Computed values

Task: estimate the r2SCAN+rVV10 result for Mo4S3SeTe4 in P3m1.
Answer: lattice constant a 3.365 Å and lattice constant c 26.83 Å

Task: estimate the DFT (PBEsol) result for Ba3LaO4(100) surface in I4/mmm (10.7 Å thick layer).
Answer: surface energy 0.38 J/m²

Q: What does r2SCAN meta-GGA give for In_Al (q = 0) (5-fold site) in Sc3InAl2N6 in Cm (36 atoms per supercell)?
A: The mean outward shift of the defect site's first shell of neighbours is 0.127 Å and the largest shift of a host atom is 0.151 Å.

Task: estimate the HSE06 hybrid DFT result for Zr_V in VW in Pm-3m (on 1 of 16 sublattice sites).
Answer: substitution energy 1.85 eV

Task: estimate the r2SCAN meta-GGA result for Mn_Nb in NbFe4Rh in F-43m (on 1 of 4 sublattice sites).
Answer: density of states within about 0.4 eV of the Fermi level 0.768 states/eV per atom, spin polarisation near the Fermi level -48.40 %, net spin moment of the cell 45.4 μB and largest spin moment on one atom 3.978 μB

Task: estimate the r2SCAN meta-GGA result for Cu_Ca (next to 5 Br and 1 Cl) in Ca2Br3Cl in Pm (on 1 of 8 sublattice sites).
Answer: lattice constant a 6.438 Å, lattice constant b 4.189 Å, lattice constant c 6.824 Å, mean distance from the doped site to its 6 nearest neighbours 2.623 Å and change in volume per atom -3.645 %

Task: estimate the HISS result for U2Ir2Tl in P4/mbm.
Answer: calculated band gap 0.00 eV

Task: estimate the PBEsol+DMFT result for Ca2FeO3Br in P4/nmm (remark: not the ground state).
Answer: largest lasting moment of a d shell in the paramagnet 4.612 μB and largest instantaneous moment of a d shell 4.647 μB